First-principles data

monoclinic Au6Zn2In (space group #12) by r2SCAN meta-GGA -> optical dielectric constant (real part, 633 nm) -16, imaginary permittivity ε″ at 633 nm 16